Q: What does DFT-r2SCAN give for orthorhombic MgPd4P2 in Cmmm, orthorhombic?
A: The volume is 15 Å³ per atom.